Computed values

[HSE06@PBE] Ge3Si3N8 (C2), -1.5% uniaxial strain along [001]: theoretical band gap = 4.31 eV
[DFT (PBEsol)] TiVGe₂Si₂ (C2): energy of formation = -0.47 eV/atom
[PBE+U] Ba₂Eu₂As₂O (Cmce): largest spin moment on one atom = 6.750 μB
[rVV10] TiMoS₂Se₂ (P3m1), ε_biax = +1.5% in the (0001) plane: energy relative to the unstrained cell = 5.486 meV/atom, mean in-plane stress, positive in tension = 2.752 GPa
[DFT-LDA] Ga₂CS (P3m1): mean electron mass = 0.38 m_e
[DFT (PBE)] Ba₂TiSnO₆ (P4/mmm): shear modulus (Hill average) = 95.52 GPa, Young's modulus (Hill average) = 235.7 GPa, elastic constant C11 = 262.5 GPa, elastic constant C12 = 88.60 GPa, elastic constant C13 = 89.74 GPa
[DFT (PBEsol)] CoPd (R3̄m), -1.5% uniaxial deformation along [0001]: lattice constant a = 2.652 Å, lattice constant c = 12.52 Å, density = 10.80 g/cm³, mean distance to the nearest neighbour = 2.588 Å, shortest distance from Pd to its first shell of neighbours = 2.588 Å, longest distance from Pd to its first shell of neighbours = 2.652 Å
[AM05] nickeline (nickel monoarsenide) (P6₃/mmc), external pressure of 10 GPa: density of states within about 0.2 eV of the Fermi level = 0.488 states/eV per atom, mean Fermi velocity = 5.883 10⁵ m/s